r2SCAN run on amorphous InGaZnO4 (cooled at 270 K/ps), In atom (neighbours O at 2.07, 2.09, 2.15, 2.26 and 2.27 Å; nearest metal Zn at 3.09 Å; 5.61 Å from the defect) at an O vacancy (charge +1; the missing O was bonded to 2 In and 1 Ga; nearest metals In at 2.0 Å, In at 2.1 Å, Ga at 2.3 Å, Ga at 3.5 Å and In at 3.8 Å) (remark: a learned potential made the glass; this form is never the stable one in HSE06) finished: s-like net spin within the atom's PAW radius = 0.002 electrons, p spin population ρp inside the atom's PAW sphere = 0.001 electrons, l = 2 spin population in the atom's PAW augmentation sphere = 0.001 electrons